First-principles data

The Sb impurity on the (111) surface of Cu in No. 225 (unreconstructed, with the B step (close-packed, with a triangular microfacet), on the vicinal (332) surface with terraces 11.7 Å wide, one Sb per 7.6 Å of step, with Sb as an adatom on the terrace, in an fcc hollow) was studied in GGA-PBEsol (remark: not checked against measurements; on a coarse k-mesh), where its E − E(adatom at its most stable terrace site) equals 0.02 eV.